Within MN15-L, intermetallic CrPt₂In (space group P4/mmm, No. 123) (+2.4% (001) biaxial strain) is found to have a computed Eg of 0.00 eV.

Experiment gives unstrained AgAlS2 (chalcopyrite, I-42d) a band gap of 3.13 eV. silver aluminium sulfide (AgAlS₂) (space group Pna2₁, No. 33) ([001] axis strained uniaxially by -1.5%) was studied in hybrid DFT (HSE06), where its computed Eg equals 3.35 eV.

Within PBE0@PBE, RbKBrI (space group P4/mmm) (+1.6% biaxial strain in the (110) plane) is found to have a computed Eg of 5.82 eV.

Hg₃Sn₂Se₅ (mercury tin selenide) (space group I4/mmm, No. 139) (same cell size and shape as Pb₃Sn₂Se₅) was studied in hybrid DFT (HSE06), where its computed Eg equals 0.00 eV.